Computed values

PBEsol predicts that Al_Ge (4-fold site) in Sr2AgGa4Ge3 [C222] (site fraction 1/9) has a density of states within about 0.4 eV of the Fermi energy of 0.305 states/eV per atom.
TM gives LiAuP2 [C2/m] (remark: doubtful: the gap is so narrow that the bands may be inverted) a direction-averaged hole mass mh (harmonic mean) of 0.298 mₑ.